With r2SCAN, we obtain for Li2S (Pnma) (-1% biaxial strain in the (100) plane) a unit-cell parameter a of 6.314 angstrom, a cell length b of 3.764 angstrom, a mass density of 1.796 g/cm^3, a minimum distance from S to its nearest neighbors of 2.381 angstrom, a maximum first-shell S–neighbour separation r_max of 2.833 angstrom and a perpendicular strain ε⊥ along the (100) normal of 0.354 %. Measurements on unstrained Li2S (Fm-3m) find a density of 1.66 g/cm³.